Simulation summary

heavily Ti-doped α-Ga2O3 (R-3c), [Ti] = 6.5×10²⁰ cm⁻³ (1.56% of Ga sites), periodic array of neutral dopants, at the undoped r2SCAN lattice, site symmetry 1, no spin-orbit coupling by r²SCAN (remark: not checked against measurements; another form is close in energy, and other methods may prefer it; dopant states pin the Fermi level, so the carrier count is an estimate) => mean energy of the lowest Ti d resonance in the minority spin channel of the conduction band relative to the VBM 5.33 eV, lower band edge of the lowest minority-channel Ti d resonance in the conduction band with respect to the VBM 5.27 eV, upper band edge of the lowest minority-channel Ti d state in the conduction band relative to the VBM 5.40 eV, occupancy of the lowest Ti d level in the conduction band, minority spin 0.0 %, localization on Ti of the lowest minority-spin Ti d level in the CB 82 %